DFT results

Crystal; Space group; System; Functional; Remark; Result
Cr3Si-type PtMo3; -; -2% (001) biaxial strain; MS1; -; "DOS within ~0.2 eV of EF 0.950 states/eV per atom; elastic strain energy 23.96 meV per atom; average in-plane stress (tensile positive) -12.95 GPa"
Sc5Sn4; C2/m; -; HSE06 hybrid DFT; -; DOS within ~0.2 eV of EF 0.487 states/eV per atom
Ir4V2Ti2ScY; C222; -4.5% (001) biaxial strain; DFT (PBEsol); -; "DOS within ~0.2 eV of EF 0.627 states/eV per atom; elastic strain energy 56.87 meV per atom; average in-plane stress (tensile positive) -11.17 GPa"
ZrBaP2; R-3m; -; WC; -; "DOS within ~0.2 eV of EF 0.193 states/eV per atom; ⟨vF⟩ 5.173 10⁵ m/s"
Hg2RhAl3; R-3m; at 10 GPa; BLYP; -; DOS within ~0.2 eV of EF 0.276 states/eV per atom
I (iodine); I4/mmm; under 6 GPa; GAM; -; "DOS within ~0.2 eV of EF 0.464 states/eV per atom; ⟨vF⟩ 12.79 10⁵ m/s"
hexagonal tungsten carbide; P-6m2; -1.2% uniaxial strain parallel to [1-100]; HSE06 hybrid DFT; -; "DOS within ~0.2 eV of EF 0.086 states/eV per atom; elastic strain energy 3.412 meV per atom; stress along the uniaxial loading direction (positive for tension) -8.860 GPa"
Fe2MnMgN; P4/mmm; -; LAK; doubtful: it relaxed to a cell whose proportions differ from the given one's by over 8%; "DOS within ~0.2 eV of EF 0.416 states/eV per atom; spin polarisation in the vicinity of the Fermi level -73.94 %; largest atomic spin magnetic moment 3.536 μ_B"
Y2Pt4MgGa; P-3m1; -; M06-SX; -; DOS within ~0.2 eV of EF 0.324 states/eV per atom
Nb5Ir4Pd; P4/mmm; -; WC; -; DOS within ~0.2 eV of EF 0.827 states/eV per atom
Ni4RhTa; F-43m; +2% (111) biaxial strain, out-of-plane dimension fixed; DFT (PBEsol); -; "DOS within ~0.2 eV of EF 1.181 states/eV per atom; elastic strain energy 16.98 meV per atom; average in-plane stress (tensile positive) 10.81 GPa"
NbW2Se6; Cm; -; r²SCAN+D3(BJ); -; DOS within ~0.2 eV of EF 0.382 states/eV per atom
Cu2Pd3; R-3m; -; DFT (PBEsol); -; "DOS within ~0.2 eV of EF 1.005 states/eV per atom; shear modulus (VRH average) 65.96 GPa; E_Hill 177.4 GPa; elastic stiffness coefficient c11 305.6 GPa; elastic stiffness coefficient c12 141.7 GPa; elastic stiffness coefficient c13 126.0 GPa"
ordered Sn1.5Si0.5C; P1; under 5 GPa; SCAN; -; DOS within ~0.2 eV of EF 0.112 states/eV per atom
ZnNi2Co; P4/mmm; -; MS-B86bl; -; "DOS within ~0.2 eV of EF 0.603 states/eV per atom; ⟨vF⟩ 3.980 10⁵ m/s; spin polarisation in the vicinity of the Fermi level -43.06 %; largest atomic spin magnetic moment 1.895 μ_B"
simple cubic bismuth; -; -; DFT-LDA; -; "DOS within ~0.2 eV of EF 0.531 states/eV per atom; ⟨vF⟩ 17.48 10⁵ m/s"
CuIr3; I4/mmm; -; DFT (PBEsol); -; "DOS within ~0.2 eV of EF 0.958 states/eV per atom; ⟨vF⟩ 4.086 10⁵ m/s"
In3Cd2ZnTa; C2/m; -; HSE06 hybrid DFT; -; DOS within ~0.2 eV of EF 0.228 states/eV per atom
Sn2CuMg; Cmcm; -; DFT (PBEsol); -; DOS within ~0.2 eV of EF 0.393 states/eV per atom
MgSc2Ir; P4/mmm; +0.5% biaxial strain in the (110) plane; HSE06 hybrid DFT; -; "DOS within ~0.2 eV of EF 0.334 states/eV per atom; ⟨vF⟩ 6.976 10⁵ m/s"
SrHg4As2; R-3m; -2.4% strain along the [11-20] axis, no transverse cell relaxation; DFT (PBEsol); -; "DOS within ~0.2 eV of EF 0.301 states/eV per atom; stress along the uniaxial loading direction (positive for tension) -1.833 GPa"
Co3Rh; P-6m2; constrained to the FeCo3 lattice; PBEsol+SOC; -; "DOS within ~0.2 eV of EF 1.197 states/eV per atom; largest atomic spin magnetic moment 1.588 μ_B; largest single-atom μ_orb (magnitude) 0.066 μ_B"
ZrRh; Cmmm; -; r2SCAN meta-GGA; -; "DOS within ~0.2 eV of EF 0.848 states/eV per atom; ⟨vF⟩ 4.626 10⁵ m/s"
FePtNi4; C2/m; -; MVS; -; "DOS within ~0.2 eV of EF 0.765 states/eV per atom; spin polarisation in the vicinity of the Fermi level -65.62 %; largest atomic spin magnetic moment 3.123 μ_B"